Calculated properties

Formula & Space group & Functional & Result \\
\hline
triclinic C4H6O2Se2 & P-1 & RS-DDH+SOC & calculated smallest direct gap 3.840 eV \\
monoclinic ZrTi2Nb6 & C2/m & PET-OMat-S (machine-learned potential) & shear modulus (Hill average) 19.55 GPa; Young's modulus (Hill average) 55.89 GPa; Poisson's ratio (Hill average) 0.429; longitudinal speed of sound in a polycrystal 4.608 km/s; transverse speed of sound in a polycrystal 1.624 km/s; elastic Debye temperature 207.7 K \\